Computed values

In3Al2GaAs3Sb3 (P31m) by GAM → B0 41 GPa
Pb₁₂AuAgBa₂ (I4/mmm) by PET-OMAD-S (machine-learned potential) → B0 35 GPa
HfZr3Ir4Sb4 (P-42m) by PBEsol → B0 152 GPa
Sr2Ni4MgZn5 (Cmmm) by r2SCAN → B0 81 GPa
Sr₅N₂S₂ (C2/m) by PET-OMAD-S (machine-learned potential) → B0 50 GPa
Ru3Pt2Ni (Cm) by r2SCAN → B0 290 GPa
ZnNi₄Sc₅ (P4/mmm) by PBEsol → B0 110 GPa
potarite (HgPd) (P4/mmm) by PBEsol → B0 145 GPa
Ag2ZnF5 (Cmcm) by PBEsol → B0 47 GPa
PbZrCaSrO₆ (R3) by HSE06 → B0 141 GPa
Zr2Ni2GaSb (I-42d) by SevenNet-l3i5 (machine-learned potential) → B0 124 GPa
ordered MnAl₀.₅Ga₂.₅ (C222) by r2SCAN → B0 71 GPa
WNbSe₄ (Pmma) by r2SCAN+D3(BJ) → B0 51 GPa
Ni₄Rh (I4/m) by MACE-MPA-0 (machine-learned potential) → B0 214 GPa
Ir₈RhTi₃ (P2/m) by PET-OMat-S (machine-learned potential) → B0 280 GPa
Rh₃Ta (R3̄m) by r2SCAN → B0 287 GPa